Calculated properties

Hf₂BBi [P6₃/mmc]
functional: DFT (r2SCAN)
shear modulus of elasticity: 61 GPa
Young's modulus: 156 GPa

magnesium titanium trioxide perovskite [Pnma]
functional: DFT (r2SCAN)
shear modulus of elasticity: 117 GPa
Young's modulus: 295 GPa